Computed values

| Compound | Space group | Theory | Result |
|---|---|---|---|
| Cu3 Hg1 Mn1 O6 Sb1 | C2, No. 5 | r2SCAN+U | volume 13.3 Å³ per atom |
| Ba1 Sb1 Te4 Zn1 | Cccm, No. 66 | a learned potential, on a structure that the potential relaxed and DFT didn't | equilibrium volume V_0 from ML force field relaxation only (no DFT relaxation) 36.22 Å³ per atom; MLFF formation energy E_form of the MLFF-optimised structure without DFT re-optimisation -0.738 eV per atom; energy relative to competing phases from a machine-learning potential, on a geometry optimized with the potential but not with DFT 86 meV/atom |